Computed values

BaCaMg4Au6 (I4/mmm) | r2SCAN meta-GGA | mass density 9.748 g/cm³ | avg. NN distance r<sub>NN</sub> 2.902 Å | lattice parameter along the a axis 4.867 Å | c-axis length 20.95 Å | mean bond length at the Ca site for 14-fold coordination 3.388 Å | mean bond length at the Ba site for 14-fold coordination 3.403 Å
tetragonal Os<sub>2</sub>Mn<sub>2</sub>VTa<sub>3</sub> (I4mm) | r2SCAN meta-GGA | mass density 15.50 g/cm³ | avg. NN distance r<sub>NN</sub> 2.622 Å | lattice parameter along the a axis 4.335 Å | c-axis length 12.36 Å | mean bond length at the Ta site for 14-fold coordination 2.843 Å | mean bond length at the V site for 14-fold coordination 2.828 Å
monoclinic Zr<sub>3</sub>HfO<sub>8</sub> (Pm) | r2SCAN meta-GGA | mass density 7.997 g/cm³ | avg. NN distance r<sub>NN</sub> 2.142 Å | lattice parameter along the a axis 5.565 Å | b-axis length 3.338 Å | c-axis length 6.486 Å | conventional-cell β 90.27 deg
orthorhombic Pd<sub>5</sub>Ag<sub>3</sub> (Imm2) | r2SCAN meta-GGA | mass density 11.29 g/cm³ | avg. NN distance r<sub>NN</sub> 2.784 Å | lattice parameter along the a axis 2.785 Å | b-axis length 18.47 Å | c-axis length 4.897 Å | mean bond length at the Ag site for 12-fold coordination 2.818 Å
tetragonal TiZrHfSiO<sub>8</sub> (I-4) | DFT (PBEsol) | mass density 6.467 g/cm³ | avg. NN distance r<sub>NN</sub> 1.817 Å | lattice parameter along the a axis 4.841 Å | c-axis length 10.38 Å | mean bond length at the Ti site for 4-fold coordination 1.845 Å | mean bond length at the Si site for 4-fold coordination 1.666 Å
orthorhombic Bi<sub>4</sub>Y<sub>4</sub>LaSb (Immm) | r2SCAN meta-GGA | mass density 7.465 g/cm³ | avg. NN distance r<sub>NN</sub> 3.160 Å | lattice parameter along the a axis 4.503 Å | b-axis length 6.378 Å | c-axis length 22.50 Å | mean bond length at the La site for 6-fold coordination 3.238 Å
orthorhombic InTi<sub>3</sub>O (Cmcm) | r2SCAN meta-GGA | mass density 6.103 g/cm³ | avg. NN distance r<sub>NN</sub> 2.231 Å | lattice parameter along the a axis 3.059 Å | b-axis length 11.09 Å | c-axis length 8.800 Å | mean bond length at the In site for 8-fold coordination 2.879 Å
monoclinic IrCoSb<sub>2</sub>P<sub>2</sub> (Pc) | HSE06 hybrid DFT | mass density 8.974 g/cm³ | avg. NN distance r<sub>NN</sub> 2.358 Å | lattice parameter along the a axis 6.100 Å | b-axis length 6.054 Å | c-axis length 6.117 Å | conventional-cell β 114.2 deg
tetragonal AuAg<sub>7</sub>Ti<sub>4</sub> (I4mm) | r2SCAN meta-GGA | mass density 9.174 g/cm³ | avg. NN distance r<sub>NN</sub> 2.844 Å | lattice parameter along the a axis 4.059 Å | c-axis length 25.13 Å | mean bond length at the Ag site for 12-fold coordination 2.915 Å | mean bond length at the Au site for 12-fold coordination 2.908 Å
cubic Ca<sub>3</sub>BaO<sub>4</sub> (Pm-3m) | HSE06 hybrid DFT | mass density 4.160 g/cm³ | avg. NN distance r<sub>NN</sub> 2.522 Å | lattice parameter along the a axis 5.044 Å | mean bond length at the Ba site for 6-fold coordination 2.522 Å | mean bond length at the Ca site for 6-fold coordination 2.522 Å
monoclinic InLaCa<sub>2</sub>SeS<sub>3</sub> (Pm) | r2SCAN meta-GGA | mass density 4.012 g/cm³ | avg. NN distance r<sub>NN</sub> 2.881 Å | lattice parameter along the a axis 7.206 Å | b-axis length 4.199 Å | c-axis length 7.346 Å | conventional-cell β 108.6 deg
AgRa2ReS5O (I4mm) | r2SCAN meta-GGA | mass density 6.596 g/cm³ | avg. NN distance r<sub>NN</sub> 2.464 Å | lattice parameter along the a axis 6.931 Å | c-axis length 9.667 Å | average distance between each O atom and its closest neighbour 1.804 Å | average distance between each S atom and its closest neighbour 2.342 Å
tetragonal Au<sub>4</sub>NbTa<sub>7</sub> (I4mm) | r2SCAN meta-GGA | mass density 16.80 g/cm³ | avg. NN distance r<sub>NN</sub> 2.825 Å | lattice parameter along the a axis 4.754 Å | c-axis length 18.78 Å | mean bond length at the Nb site for 14-fold coordination 3.049 Å | mean bond length at the Ta site for 14-fold coordination 3.039 Å
triclinic Fe<sub>4</sub>AsP<sub>3</sub>Se<sub>4</sub> (P1) | HSE06 hybrid DFT | mass density 6.775 g/cm³ | avg. NN distance r<sub>NN</sub> 2.287 Å | lattice parameter along the a axis 5.724 Å | b-axis length 5.700 Å | c-axis length 5.764 Å | mean bond length at the P site for 4-fold coordination 2.320 Å
hexagonal VTi<sub>2</sub>S<sub>3</sub> (P6<sub>3</sub>22) | r2SCAN meta-GGA | mass density 4.688 g/cm³ | avg. NN distance r<sub>NN</sub> 2.442 Å | lattice parameter along the a axis 5.625 Å | c-axis length 6.278 Å | mean bond length at the Ti site for 6-fold coordination 2.449 Å | mean bond length at the V site for 6-fold coordination 2.439 Å
triclinic Bi<sub>2</sub>Sn<sub>3</sub>Au<sub>3</sub>Sb (P1) | r2SCAN meta-GGA | mass density 10.34 g/cm³ | avg. NN distance r<sub>NN</sub> 2.780 Å | lattice parameter along the a axis 6.691 Å | b-axis length 6.977 Å | c-axis length 6.990 Å | mean bond length at the Sb site for 4-fold coordination 2.805 Å